{"formula": "α-Al₂O₃", "case": "Au interstitial, net spin 0 μB at charge +5 and 1 μB at charge +4", "xc": "HSE06", "remark": "the same atoms are lower as another defect; one charge is never the lowest (negative U); an unsure charge correction; such values missed their lab check", "emission width at 0 K (electron capture at charge +5) [eV]": 0.83}
{"formula": "SiH2F2 adsorbed on Mo(110)", "xc": "r2SCAN+rVV10//rev-vdW-DF2", "remark": "the same calculation in rev-vdW-DF2 missed its lab check on binding energies; some starts fell apart, so it may be short-lived", "harmonic free energy of adsorption at 10 Pa (200 °C) [eV]": -1.22, "harmonic free energy of adsorption at 10 Pa (300 °C) [eV]": -0.97, "harmonic free energy of adsorption at 10 Pa (400 °C) [eV]": -0.72}
{"formula": "Si(001)-(2×1):H", "case": "reaction GaCH3(g) + H* → GaH(CH3)* (insertion in a surface bond) at a surface Ge atom next to Si, 2.36 nm² cell", "xc": "rev-vdW-DF2//r2SCAN+rVV10", "remark": "not checked against measurements", "activation barrier (from the adsorbed state) [eV]": 0.76, "transition-state energy (relative to the separated reactants) [eV]": 0.16, "reverse barrier [eV]": 1.38}
{"formula": "magnesium-doped Hf₀.₅Zr₀.₅O₂, monoclinic P21/c polymorph, 3.12% cation-site substitution, 1.56% of O sites vacant as compensation", "case": "clamped to the polar phase's (111) plane at +1% biaxial strain, in its own lowest orientation, one quasi-random Zr16Hf15MgO63 cell", "xc": "PBEsol", "remark": "not checked against measurements", "energy relative to the polar Pca21 film [meV per formula unit]": 17.8}
{"formula": "an O vacancy in a stack of orthorhombic Hf0.5Zr0.5O2 between TiN(111) electrodes with 5.6 more O per nm²", "case": "6.2 Å from the electrode's outer plane at interface 2, in the orthorhombic Hf0.5Zr0.5O2, at a site bonded to 2 Hf + 1 Zr, 6.3×10¹³ per cm²", "xc": "LAK", "remark": "one site in one model", "number of Bader electrons that the electrode gains from the defect": 0.01}
{"formula": "SrZnSb₂", "sg": "Pnma", "case": "r2SCAN structure, axes b < c < a", "xc": "HSE06", "remark": "without dispersion, so weakly bound layers or chains may lie too far apart; its Fermi surface is small, so slight doping could change this greatly", "product ρλ of resistivity and mean free path (constant mean free path, along a) [×10⁻¹⁶ Ω m²]": 426, "product ρλ of resistivity and mean free path (constant mean free path, along b) [×10⁻¹⁶ Ω m²]": 399, "product ρλ of resistivity and mean free path (constant mean free path, along c) [×10⁻¹⁶ Ω m²]": 403, "product ρλ of resistivity and mean free path (constant mean free path, from the conductivity's mean over directions) [×10⁻¹⁶ Ω m²]": 409}
{"formula": "zincite (ZnO)", "case": "Li interstitial, charge +1, no free-carrier scattering, 1e20 defects/cm³, averaged over directions", "xc": "r2SCAN + T-matrix and Boltzmann transport", "remark": "this method missed its lab check on dopants that give free carriers; the defect's scattering is probably a little low", "lattice thermal conductivity at 300 K (with only the defect's force-constant change, as if it had no mass) [W/(m K)]": 37.1}
{"formula": "oxygen-deficient m-ZrO₂, S.G. P21/c, 6.25% of the oxygen sublattice vacant without charge compensation", "case": "stress-free, Zr32O60 cell", "xc": "HSE06 on r2SCAN+rVV10 geometries", "remark": "not checked against measurements", "computed band gap (counting any defect levels) [eV]": 1.36}
{"formula": "Cu", "sg": "Fm-3m", "case": "Cl-F pair (Cl on Cu's site and F on Cu's site), 108-site supercell, 2.83 Å apart, on lattice sites 3.57 Å apart, sharing 4 host neighbours", "xc": "r²SCAN", "shortest F-Cu distance [Å]": 2.20, "displacement of F off the lattice site [Å]": 0.68}
{"formula": "rearranged, otherwise bare β-Ga₂O₃(010) slab with H adatoms at an areal density of 20.4 nm⁻²", "case": "removal of one surface atom as H2O(g), 1.37 nm² cell", "xc": "RPBE//r2SCAN+rVV10", "remark": "not checked against measurements; a rebuilt layer, which a real surface needn't reach; an upper bound", "removal energy (at the easiest site found, with any ligands taken from the surface) [eV]": 0.28}
{"formula": "a-MoO₃ with 4.1 OH/nm² (Mo native oxide model)", "case": "tricarbonyl(trimethylenemethane)ruthenium adsorbed on a full inhibitor layer of acetic acid (bound by AcOH + OH* → C2H3O2* + H2O; 4.1 per nm²), less one molecule per cell,, 1.46 nm² cell, gas at 10 Pa", "xc": "transition-state theory on optB88-vdW//r2SCAN+rVV10", "remark": "not checked against measurements; a structure isn't fully relaxed; one patch of a glass that a learned potential made; the reference layer relaxed to a lower form; with estimated vibrations", "log10 of the equilibrium fractional coverage by the intact molecule, ignoring reactions (250 °C)": -7.6}
{"formula": "Al", "sg": "Fm-3m", "case": "free-standing (110) nanofilm (thickness 0.71 nm), 5 atomic layers, 300 K, current along [1-10]", "xc": "r²SCAN", "remark": "not checked against measurements", "ballistic conductance per width [G₀/nm]": 12.2, "ballistic conductance per cross-sectional area [×10¹⁵ S/m²]": 1.34, "ratio to the bulk's ballistic conductance per area": 0.974, "ratio to the bulk's conductivity (at the same constant relaxation time)": 0.928}
{"formula": "Si-Ge cleavage by aqueous HO₂⁻ (O-O bond preserved) in a SiH₂(GeH₃)-GeH₃ cluster representing SiGe", "case": "3 further explicit waters, etchant at 1 mol/L, associative path", "xc": "ωB97M-V/C-PCM//B3LYP-D4", "remark": "this method missed its lab check; ωB97M-V's barriers for Ge and SiGe are far above those from measured etch rates", "Gibbs energy barrier at 25 °C (largest rise from the reactants or any minimum reached first) [kJ/mol]": 29.9, "log10 of the Eyring rate per bond in s⁻¹ (25 °C, 1 mol/L of etchant)": 7.6}
{"formula": "solid Fe(tmeda)(hfac)2", "case": "molecular crystal, space group P21/c, 4 formula units per primitive cell", "xc": "rev-vdW-DF2", "density [g/cm³]": 1.771, "lattice constant along the unique axis [Å]": 10.335}
{"formula": "In-Ga-Zn oxide (amorphous, 3:2:1 metal atomic ratio)", "case": "O atom (bonded to 2 In and 2 Ga at 1.89 to 2.37 Å), defect-free, quenched sample 1", "xc": "LAK on r2SCAN geometries", "remark": "such values missed their lab check; a learned potential made the glass", "quadrupole coupling C_Q of ¹⁷O [MHz]": 2.91}
{"formula": "gas-phase dissociative ionization e⁻ + Ge(OMe) → Ge + OCH3⁺ (rearranged) + 2 e⁻", "xc": "CCSD(T)//ωB97X-D3(BJ)", "remark": "not checked against measurements; an atom's spin-orbit lowering may be too small", "thermochemical threshold energy at 0 K [eV]": 10.84}
{"formula": "Si–O bond cleavage in Si(OH)₂F-OSi(OH)₃ (a cluster model of SiO₂) by NH₃ in aqueous solution", "case": "3 further explicit waters, etchant at 1 mol/L, associative path", "xc": "LC-ωPBE-D3(BJ)/SMD//B3LYP-D4", "remark": "this method missed its lab check", "Gibbs energy of the third intermediate relative to the separated reactants (adduct, 25 °C) [kJ/mol]": 74.1, "Gibbs energy of the fourth transition state relative to the separated reactants (Si-O breaks, 25 °C) [kJ/mol]": 82.7, "Gibbs energy of the product complex relative to the separated reactants (25 °C) [kJ/mol]": 24.0}
{"formula": "PdTe₂", "sg": "P-3m1", "xc": "r2SCAN + Boltzmann transport with electron-phonon scattering", "remark": "this method missed its lab check; without dispersion, so weakly bound layers or chains may lie too far apart", "phonon-limited resistivity at 295 K (along a) [μΩ cm]": 21.8, "phonon-limited resistivity at 295 K (along c) [μΩ cm]": 26.1, "phonon-limited resistivity at 295 K (from the conductivity's mean over directions) [μΩ cm]": 23.1, "electron mean free path at 295 K, as ρλ over the phonon-limited resistivity [nm]": 6.05}
{"formula": "amorphous HfO₂ surface with an OH density of 6.7 nm⁻²", "case": "reaction SiH3Me → SiH2Me* + H* (SiH3Me = methylsilane), 1.19 nm² cell, gas at 10 Pa", "xc": "transition-state theory on ωB97M-V//r2SCAN+rVV10", "remark": "r2SCAN+rVV10 missed its lab check on sticking probabilities; one patch of a glass that a learned potential made; the product can fall back, so it assumes a further step that takes 1 s; the product is barely a minimum; with estimated vibrations", "log10 of the net rate per site in s⁻¹, ignoring competing reactions (150 °C)": -15.3, "log10 of the net rate per site in s⁻¹, ignoring competing reactions (250 °C)": -15.0, "log10 of the net rate per site in s⁻¹, ignoring competing reactions (350 °C)": -14.8, "log10 of the net rate per site in s⁻¹, ignoring competing reactions (450 °C)": -14.6}
{"formula": "C adatom overlayer on Al-terminated CuAl₂(001) (θ phase)", "case": "1.46 nm² cell", "xc": "rev-vdW-DF2", "remark": "the surface itself rearranges; lies above a mixture of thinner and denser layers in rev-vdW-DF2", "work function (5.5 per nm²) [eV]": 4.09, "mean Bader charge per adsorbate (5.5 per nm²) [e]": -2.67}
{"formula": "clean GaAs(001)-β2(2×4)", "case": "reaction H2(g) → H* + H* (dissociative adsorption) at the two atoms of one dimer (bare As and bare As), the dimer is a top one, 2.55 nm² cell", "xc": "HSE06-D3(BJ)//r2SCAN+rVV10", "remark": "r2SCAN+rVV10 missed its lab check on barriers", "activation barrier (from the adsorbed state) [eV]": 2.66, "transition-state energy (relative to the separated reactants) [eV]": 2.54, "reverse barrier [eV]": 1.55, "overall barrier (largest rise from any state to a later one) [eV]": 2.66}
{"formula": "a Si dangling bond (backed by three Si) near the interface of HfO2 on Si(001)", "case": "0.6 Å into the Si from interface 1, the upper (001) face of Si against HfO2, total charge 0, reaction: among the atoms of Si• + HF, a step that breaks Si-Si, Hf-F and O-H and forms Si-F, Si-H and O-Hf", "xc": "r2SCAN+rVV10", "remark": "one path at one site in one model; a more direct path may be much lower; an end point may not be fully relaxed; more than one step, with one saddle converged; not checked against measurements", "energy of the transition state relative to the neutral dangling bond alone and HF in the gas [eV]": 0.27}
{"formula": "gas-phase reaction Si(CH3)3(NHSi(CH3)3) + SiF(OSiH3)3 → SiF(CH3)3 + Si(CH3)3(NHSi(OSiH3)3)", "case": "second reactant: a molecular model of a fluoride; surface modeled: silica", "xc": "ωB97M-V//ωB97X-D3(BJ)", "Eckart tunneling factor at the highest transition state (100 °C)": 1, "Eckart tunneling factor at the highest transition state (200 °C)": 1, "Eckart tunneling factor at the highest transition state (300 °C)": 1, "Eckart tunneling factor at the highest transition state (400 °C)": 1}
{"formula": "single gas-phase pair of neutral Sn and Cs atoms", "case": "lowest electronic state found, relative to the separate atoms", "xc": "scalar-relativistic LDA", "remark": "not checked against measurements", "interaction energy (1.4 Å apart) [eV]": 66.29, "interaction energy (1.5 Å apart) [eV]": 46.52, "interaction energy (1.6 Å apart) [eV]": 32.62, "interaction energy (1.8 Å apart) [eV]": 15.78, "interaction energy (2 Å apart) [eV]": 7.291, "interaction energy (2.2 Å apart) [eV]": 3.018}